Q: What does RPBE//rev-vdW-DF2 give for the conversion of adsorbed CH$_2$CCH(CH$_2$)O and adsorbed oxygen into adsorbed CH$_2$CH(O)CCH and adsorbed OH on Rh(100) (remark: not checked against measurements)?
A: The reaction energy (each species adsorbed separately) is -0.47 eV.